DFT results

* cubic SnPbLi2 (F-43m, cubic): DFT (r2SCAN) formation energy from the elements -0.17 eV per atom
* Au4Pb (I4/m): hybrid DFT (HSE06) (remark: doubtful: it relaxed to a cell whose proportions differ from the given one's by over 8%) formation energy from the elements 0.01 eV per atom
* orthorhombic PtAg2I3Br (Amm2, orthorhombic): BLYP (remark: doubtful: it includes the strain energy of another functional's geometry) formation energy from the elements -0.12 eV per atom
* rhombohedral Al3CuCo3 (R3m, rhombohedral): SevenNet-0 (machine-learned potential) formation energy from the elements -0.08 eV per atom
* monoclinic In4Al4Cr3 (Cm, monoclinic): BEEF-vdW (remark: not the ground state; doubtful: it includes the strain energy of another functional's geometry) formation energy from the elements 0.25 eV per atom
* orthorhombic AlPd6Hf (Amm2, orthorhombic): MACE-MPA-0 (machine-learned potential) formation energy from the elements -0.77 eV per atom
* triclinic C9H7As3 (P-1, triclinic): HSE06+D3(BJ) (remark: doubtful: it includes the strain energy of another functional's geometry) formation energy from the elements 0.43 eV per atom
* rhombohedral ReRbF6 (R-3m, rhombohedral): DFT (r2SCAN) formation energy from the elements -2.57 eV per atom
* orthorhombic Hg3Sn2Se2Te3 (Imm2, orthorhombic): PET-OMAD-S (machine-learned potential) formation energy from the elements -0.20 eV per atom
* tetragonal MgHg2STe2 (I-4m2, tetragonal): DFT (r2SCAN) formation energy from the elements -0.48 eV per atom
* Ba3Mg2Cu2Bi4 (P-3m1): vdW-DF3-opt2 formation energy from the elements -0.62 eV per atom
* orthorhombic WMoZr (Imma, orthorhombic): rev-vdW-DF2 (remark: doubtful: it includes the strain energy of another functional's geometry) formation energy from the elements -0.12 eV per atom
* tetragonal CoRhMo2 (P4/mmm, tetragonal): BLYP (remark: doubtful: it includes the strain energy of another functional's geometry) formation energy from the elements -0.01 eV per atom
* monoclinic Cd5HgSe3Te3 (Pm, monoclinic): r2SCAN-L formation energy from the elements -0.52 eV per atom
* tetragonal Al9NiRu2Cu4 (P4mm, tetragonal): BEEF-vdW formation energy from the elements -0.35 eV per atom
* inverse perovskite SnCa3O: AM05 (remark: doubtful: it includes the strain energy of another functional's geometry) formation energy from the elements -1.62 eV per atom
* triclinic C7H6N4Te3 (P-1, triclinic): r2SCAN+D3(BJ) formation energy from the elements 0.16 eV per atom
* tetragonal Sn2SeO5 (P-421c, tetragonal): LAK (remark: doubtful: it includes the strain energy of another functional's geometry) formation energy from the elements -1.16 eV per atom
* Ba4SnF10 (I4/m): DFT (r2SCAN) formation energy from the elements -3.82 eV per atom
* tetragonal HfPb2Se4 (I4/mmm, tetragonal): SCAN (remark: doubtful: it includes the strain energy of another functional's geometry) formation energy from the elements -0.70 eV per atom
* hexagonal SiW2AlC2 (P63/mmc, hexagonal): DFT (PBEsol) formation energy from the elements 0.14 eV per atom
* tetragonal InZn2Nb (P4/mmm, tetragonal): PET-MAD-S 1.6 (machine-learned potential) formation energy from the elements -0.16 eV per atom
* trigonal In2Pd2AgNi (P3m1, trigonal): SCAN+rVV10 (remark: doubtful: it includes the strain energy of another functional's geometry) formation energy from the elements -0.30 eV per atom
* orthorhombic Al7FeNb2Ti2 (Imm2, orthorhombic): DFT (PBEsol) formation energy from the elements -0.35 eV per atom
* tetragonal PtRh2Lu3 (P4/mmm, tetragonal): hybrid DFT (HSE06) formation energy from the elements -1.22 eV per atom
* tetragonal HfAc2N2Te2 (I4/mmm, tetragonal): DFT (r2SCAN) formation energy from the elements -1.84 eV per atom
* C26H12F6N2S4 (P-1): PET-MAD-S 1.6+D3(BJ) (machine-learned potential) (remark: doubtful: the cell isn't fully relaxed) formation energy from the elements -0.26 eV per atom
* monoclinic BaAs2O6 (C2/c, monoclinic): rSCAN (remark: doubtful: it includes the strain energy of another functional's geometry) formation energy from the elements -1.95 eV per atom
* trigonal Zn3Hg3S4Se2 (P3m1, trigonal): DFT (r2SCAN) formation energy from the elements -0.53 eV per atom
* tetragonal Pt6TiIn (P4/mmm, tetragonal): DFT (PBEsol) formation energy from the elements -0.67 eV per atom
* monoclinic C4H4N8 (P21/c, monoclinic): PBEsol+D3(BJ) (remark: doubtful: it includes the strain energy of another functional's geometry) formation energy from the elements 0.23 eV per atom
* orthorhombic TaLaO4: DFT (PBEsol) formation energy from the elements -3.29 eV per atom